Computed values

At the harmonic transition-state theory on RPBE//rev-vdW-DF2 level, the elementary step CH3CH2OH* → CH2CH2OH* + H* on EtCp-covered Mo(110) (2.3 EtCp nm⁻²) (slab cell with a surface area of 1.75 nm²) shows a log10 of the backward rate constant in s⁻¹ (300 °C, per site at unit coverages) of 8.9 and a log10 of the reaction probability per collision from the gas (300 °C, if the layer doesn't block it) of -19.6.
According to harmonic transition-state theory on optB88-vdW//rev-vdW-DF2, the reaction H2* + F* → HF* + H* on Rh(111) precovered with 11.9 F per nm² (1.01 nm² cell) (remark: the same calculation in rev-vdW-DF2 missed its lab check on clean surfaces' barriers; an adsorbed state may be short-lived) has a log10 of the backward rate constant in s⁻¹ (300 °C, per site at unit coverages) of -2.6.
At the harmonic transition-state theory on optB88-vdW//rev-vdW-DF2 level, the reaction NiCp(NO)* → Ni(NO)* + (Cp)* on Ni(111) (remark: the same calculation in rev-vdW-DF2 missed its lab check on barriers; a ligand is bound by another atom than usual; only an estimate, as no saddle converged) shows a log10 of the backward rate constant in s⁻¹ (300 °C, per site at unit coverages) of 6.2.
According to harmonic transition-state theory on r2SCAN+rVV10//rev-vdW-DF2, the reaction AlH(CH3)2* → AlH(CH3)* + CH3* on Al/Ni-terminated NiAl(110) precovered with 2.4 dmap per nm² (1.64 nm² cell, dmap: 1-dimethylamino-2-propoxide) (remark: the same calculation in rev-vdW-DF2 missed its lab check on clean surfaces' barriers; the layer rearranges into a lower form than its reference; the layer has a lower arrangement that the search missed) has a log10 of the backward rate constant in s⁻¹ (300 °C, per site at unit coverages) of 2.6.
According to harmonic transition-state theory on r2SCAN+rVV10//rev-vdW-DF2, Ni(cyclo[CCHCHCHCH])(CH2CHCH2)* → Ni(CH2CHCH2)* + cyclo[CCHCHCHCH]* on Al-terminated Ni2Al3(10-11) (remark: the same calculation in rev-vdW-DF2 missed its lab check on barriers) has a log10 of the backward rate constant in s⁻¹ (300 °C, per site at unit coverages) of 6.3.
According to harmonic transition-state theory on r2SCAN+rVV10//rev-vdW-DF2, the dissociation step Al(CH3)3(ad) → Al(CH3)2(ad) + CH3(ad) on Al/Sc-terminated Al3Sc(111) precovered with 10.3 × 10¹⁴ Sc atoms/cm² (slab cell with a surface area of 1.16 nm²) (remark: the same calculation in rev-vdW-DF2 missed its lab check on clean surfaces' barriers; may include the slab's own magnetism; the barrier may be too high, as the path starts above the reactants' lowest state) has a log10 of the backward rate constant in s⁻¹ (300 °C, per site at unit coverages) of 6.1.
According to harmonic transition-state theory on r2SCAN+rVV10//rev-vdW-DF2, SiH2Cl2(ads) → SiH2Cl(ads) + Cl(ads) on Si-terminated IrSi(011), axes b < a < c, at an F precoverage of 5.1 nm⁻² (slab cell with a surface area of 1.57 nm²) (remark: the same calculation in rev-vdW-DF2 missed its lab check on clean surfaces' barriers; only an estimate, as no saddle converged) has a log10 of the backward rate constant in s⁻¹ (300 °C, per site at unit coverages) of 3.5.
According to harmonic transition-state theory on rev-vdW-DF2, the reaction Ru(EtCp)* → Ru(cyclo[C(CHCH3)CHCHCHCH])* + H* on Ru(10-11) (remark: this method missed its lab check on barriers; an adsorbate's ring lies on the surface, and has nearly left its metal) has a log10 of the backward rate constant in s⁻¹ (300 °C, per site at unit coverages) of 3.8.